Crystal, Symmetry, System, Method, Surface energy σ [J m⁻²]
Ag₄Al₃(112̄0), #166, 5.8 Å thick film, EAM (force field), 1.07